{"formula": "a shorted capacitor of polar (Pca21) Hf0.5Zr0.5O2 (001) between W(110) electrodes", "case": "8 cation planes thick, ordered alloy, bcc W strained to fit the film, abrupt single-domain model, polarization counted from cubic fluorite, with Al in place of all the outermost cations and 1/2 O removed for each outermost cation at its top interface, polarized toward the top interface", "xc": "LDA on r²SCAN+rVV10 geometries", "remark": "not checked against measurements", "top-interface CBO shift from the stoichiometric-interface value [eV]": -0.38}